zirconium oxysulfide (ZrOS) (P213, no. 198), substitutional Cl impurity at the O site, in the growth limit that most favours this defect
functional: r2SCAN with HSE06 band edges
defect formation energy at the valence band maximum (q = +1): -0.31 eV
defect formation energy at the valence band maximum (q = 0): 2.98 eV

reidite (zirconium silicate) (I41/a, no. 88), substitutional Mn impurity at the Zr site, in the growth limit that most favours this defect
functional: r2SCAN with HSE06 band edges
defect formation energy at the valence band maximum (q = +2): 1.49 eV
defect formation energy at the valence band maximum (q = +1): 2.03 eV
defect formation energy at the valence band maximum (q = 0): 2.87 eV
defect formation energy at the valence band maximum (q = -1): 4.65 eV
defect formation energy at the valence band maximum (q = -2): 7.33 eV

YF3 (P63/m), interstitial F, in the growth that favours it most
functional: r2SCAN with HSE06 band edges
defect formation energy at the valence band maximum (q = +1): 0.71 eV
defect formation energy at the valence band maximum (q = 0): 2.05 eV
defect formation energy at the valence band maximum (q = -1): 6.27 eV

zinc-blende indium phosphide (F-43m, no. 216), As interstitial defect, in the growth limit that most favours this defect
functional: r2SCAN+rVV10 with HSE06 band edges
remark: further charges may be stable
defect formation energy at the valence band maximum (q = +3): 1.90 eV
defect formation energy at the valence band maximum (q = +2): 2.15 eV
defect formation energy at the valence band maximum (q = +1): 2.32 eV
defect formation energy at the valence band maximum (q = 0): 3.20 eV
defect formation energy at the valence band maximum (q = -1): 4.50 eV
defect formation energy at the valence band maximum (q = -2): 6.75 eV

MgSe3Zn2 (Cc, no. 9), substitutional Al impurity at the Zn site, at (0.0, 0.42, 0.0) on Wyckoff site 4a, growth optimized to form this defect
functional: r2SCAN with HSE06 band edges
defect formation energy at the valence band maximum (q = +1): -1.77 eV
defect formation energy at the valence band maximum (q = 0): 0.98 eV
defect formation energy at the valence band maximum (q = -1): 4.44 eV

MgO3Zn2 (Imm2, no. 44), substitutional Cr impurity at the Mg site, in the growth limit that most favours this defect
functional: r2SCAN with HSE06 band edges
remark: further charges may be stable
defect formation energy at the valence band maximum (q = +3): -2.87 eV
defect formation energy at the valence band maximum (q = +2): -3.08 eV
defect formation energy at the valence band maximum (q = +1): -1.19 eV
defect formation energy at the valence band maximum (q = 0): 2.00 eV

germanium monoxide (GeO) (Pca21, no. 29), substitutional Li impurity at the Ge site, in the growth limit that most favours this defect
functional: r2SCAN+rVV10 with HSE06 band edges
defect formation energy at the valence band maximum (q = 0): 1.20 eV
defect formation energy at the valence band maximum (q = -1): 1.34 eV

Ca4NiO6 (R-3c, no. 167), vacancy on the Ca sublattice, lattice site 6a (0 0 0.25), host decomposition products as atomic reservoirs
functional: r2SCAN with HSE06 band edges
remark: further charges may be stable
defect formation energy at the valence band maximum (q = +2): 1.30 eV
defect formation energy at the valence band maximum (q = 0): 2.94 eV
defect formation energy at the valence band maximum (q = -1): 3.89 eV
defect formation energy at the valence band maximum (q = -2): 5.24 eV